With rev-vdW-DF2, we obtain for Al(iPr-amd)I adsorbed on Al/Cu-terminated θ-CuAl2(101) (iPr-amd: N,N'-diisopropylacetamidinate) a longest carbon-nitrogen bond length in the adsorbate of 1.51 Å and an Al–I bond distance in the adsorbate of 2.54 Å.